{"compound": "bare Cu(100)", "system": "ordered monolayer of the phosphonic acid C8H19O3P (R-PO(OH)2 → RPO3* + H2, R = octyl)", "method": "r2SCAN+rVV10 on rev-vdW-DF2 geometries", "remark": "this kind of calculation missed its lab check", "SAM packing density with the lowest energy per adsorbate (3.94 vs 4.51 vs 5.26) [molecules/nm²]": 3.94}